Computed values

amorphous mixed oxide of indium, gallium and zinc in the atomic proportions 1:2:1, O atom (bonded to 1 In and 2 Ga; 3.71 Å from the defect) at an O vacancy holding one H (charge -1; as H on metal; the missing O was bonded to 1 In, 1 Ga and 1 Zn; nearest metals In at 1.6 Å, Zn at 1.9 Å, Ga at 2.1 Å, Ga at 3.1 Å and Ga at 3.3 Å) | LAK on r²SCAN geometries (remark: such values missed their lab check; a learned potential made the glass; it may ionize in a larger cell; metals trap two of the electrons, and in HSE06 such forms are almost never as stable as charge +1; includes a lasting rearrangement of the glass) | quadrupole coupling C_Q of ¹⁷O: -2.89 MHz
As migration along the Σ5 (310)[001] symmetric tilt grain boundary in fcc Rh | DFT (PBEsol) (remark: the same calculation in r2SCAN missed its lab check; may depend on the cell's width) | migration barrier of the As interstitial or interstitialcy (along [001]): 1.42 eV | migration barrier of the As interstitial or interstitialcy (along [1-30]): 1.72 eV
m-HfO2(-111) fluorinated to 18.3 F per nm², reaction Hf* + 4 F* + 3 Htfac(g) → Hf vacancy + HfF(tfac)3(g) + 3 HF(g) (tfac = trifluoroacetylacetonate) at a top Hf atom (originally bonded to 6 F; already out on the surface, 6.3 Å from its lattice site), after surface restructuring, in a cell of 1.31 nm² | ωB97M-V//r²SCAN+rVV10 (remark: r2SCAN+rVV10 missed its lab check on which materials etch; the surface has many rebuilt forms, and lower ones may exist; the surface is metastable, as it has a lower form) | overall reaction energy per atom removed: 1.85 eV
hydroxylated hexagonal La2O3(0001) (10.0 OH/nm²), C atom (in C7H12HfNO; bonded to 3 H and N; one of 2 alike) of the adsorbed product of the step O-Hf(C5H5)(NMe2)2* + H2O → O-Hf(C5H5)(NMe2)(OH)* + HNMe2 (earlier: HfCp(NMe2)3 binds at O-H and loses NMe2 as HNMe2), coverage 0.83 × 10¹⁴ cm⁻² | r²SCAN ΔSCF on r²SCAN+rVV10 geometries (remark: not checked against measurements; one of several forms of this termination; the surface is metastable, as it has a lower form; the product may have lower forms; a little less sure, as it converged slowly) | core-level C 1s binding-energy shift (relative to C bonded to 3 H and N in gaseous HfCp(NMe2)3): -1.50 eV | final-state (screening) part of the C 1s shift (relative to C bonded to 3 H and N in gaseous HfCp(NMe2)3): -0.97 eV
bulk SiGe (F-43m) in which 1.56% of the silicon sites are occupied by zinc (impurity density 3.7×10²⁰ cm⁻³), atomically ordered alloy, regular array of charge-neutral dopants, local symmetry -43m, undoped lattice constants from r2SCAN | DFT (r2SCAN) (remark: not checked against measurements) | mean nearest-neighbor distance of Zn: 2.398 Å | displacement of Zn from the lattice site: 0.00 Å | mean nearest-neighbor distance of the replaced atom in the undoped host: 2.402 Å
Mg at the Mo(110)/TaN(0001) coincidence interface with Ta-terminated WC-type TaN, most stable solute position, Γ = 1/1.05 atoms/nm², 15:14 interface supercell, twisted by 0.4°, TaN lattice strained 1.4% and -0.7% | DFT (r2SCAN) (remark: an idealized interface, with no sites tried inside the TaN) | shortest Mg-Mo distance from the solute: 2.73 Å | shortest Mg-Ta distance from the solute: 2.78 Å | Bader charge of the Mg solute: 1.55 e | Voronoi volume of the Mg solute: 16.8 Å³
rutile germanium dioxide (space group P4_2/mnm), H interstitial adjacent to Al replacing Ge, charge 0, C1 symmetry, atom: the defect's H, with 1 O as neighbours | DFT (r2SCAN) | single-atom (Einstein) wavenumber (stiffest axis, with all other atoms held): 3293 cm-1 | single-atom (Einstein) wavenumber (middle axis, with all other atoms held): 1245 cm-1 | single-atom (Einstein) wavenumber (softest axis, with all other atoms held): 825 cm-1
MgO (space group Fm-3m), Ga on Mg's site next to Ti on Mg's site, in its lowest form at each charge | DFT (r2SCAN) (remark: not checked against measurements) | relaxation volume (charge -1, Fermi level at the valence band top): 15.6 Å³ | relaxation volume (charge -1, Fermi level at the conduction band bottom): 5.8 Å³
rhombohedral lanthanum aluminate, vanadium replacing Al, net spin moment: 2 μB for charge 0, 3 μB for charge -1 | hybrid DFT (HSE06) (remark: such barriers missed their lab check, and real ones can be far lower) | classical capture barrier from the configuration-coordinate curves (electron capture at charge 0): 0.01 eV | Marcus capture barrier (electron capture at charge 0): 0.01 eV
theta-alumina, Hf replacing Al, 6-coordinate Al site, mean Al–O bond length 1.93 Å, spin-only moments 1 μB (charge 0) and 0 μB (charge -1) | HISS (remark: such values missed their lab check) | relaxation energy (charge 0, from the geometry of charge -1): 1.86 eV | Huang Rhys factor (charge 0, from the geometry of charge -1): 55 | effective phonon energy (charge 0, along the 0/-1 configuration coordinate): 29 meV | relaxation energy (charge -1, from the geometry of charge 0): 1.92 eV | Huang Rhys factor (charge -1, from the geometry of charge 0): 37 | effective phonon energy (charge -1, along the 0/-1 configuration coordinate): 46 meV
Co substituting for Si at the (131) twin boundary in C54 TiSi2, one solute atom per 0.73 nm², with a the shortest axis and c the longest | DFT (PBEsol) (remark: not checked against measurements) | Rice-Wang change in the work of separation per solute atom (negative if embrittling) (solute left where the cleavage finds it): 0.90 eV
amorphous mixed oxide of indium, gallium and zinc in the atomic proportions 5:1:6, Ga atom (neighbours O at 1.82, 1.86, 1.87 and 1.91 Å; nearest metal In at 3.00 Å), quenched, defect-free, sample ID 7 | HSE06 ΔSCF on r²SCAN geometries (remark: not checked against measurements; a learned potential made the glass) | core-level Ga 2p binding-energy shift (relative to its element's mean in the defect-free film): 0.22 eV
C-type yttrium oxide, Bi replacing Y, charge -3, spin 1/2, on the Y site with 6 O at a mean 2.28 Å, about C1 symmetry, nucleus: Y with 6 O at 2.13 to 2.48 Å, 3.28 Å from the atom with the most spin | DD-PBE0 on HSE06 geometries (remark: this charge is never the stable one) | net spin on the atom (in its Voronoi cell): 0.083 electrons
wurtzite GaN (space group P63mc), Zn on Ga's site next to a vacancy of N, net spin 1 μB at charge +1 and 0 μB at charge 0 | DD-r²SCAN (remark: one charge is never the lowest (negative U); such values missed their lab check) | relaxation energy (charge +1, from the geometry of charge 0): 0.88 eV | Huang Rhys factor (charge +1, from the geometry of charge 0): 36 | effective phonon energy (charge +1, along the +1/0 configuration coordinate): 21 meV | relaxation energy (charge 0, from the geometry of charge +1): 0.97 eV | Huang Rhys factor (charge 0, from the geometry of charge +1): 36 | effective phonon energy (charge 0, along the +1/0 configuration coordinate): 24 meV
reaction 2 Ni(CH2CHCH2)2(g) + 13/2 [AlH(CH3)2]2(g) → Ni2Al3(s) + 4 Al(CH2CHCH2)(CH3)2(g) + 6 Al(CH3)3(g) + 13/2 H2(g) | rev-vdW-DF2 (remark: this method missed its lab check, putting depositions too far uphill) | electronic reaction energy: -0.50 eV | reaction free energy with each gas at 1 bar (200 °C): -6.30 eV | reaction free energy with each gas at 1 bar (300 °C): -7.42 eV | reaction free energy with each gas at 1 bar (400 °C): -8.54 eV
baddeleyite (zirconia), As replacing O, O site with Zr coordination number 4 and average bond distance 2.21 Å, supercell moment 0 μB for charge +3, 1 μB for charge +2, metastable atomic arrangement for charge +2 | DD-r²SCAN (remark: it has rearranged away from the named sites; one charge is never the lowest (negative U); such values missed their lab check) | vertical photoionization energy (electron release from charge +2): 2.16 eV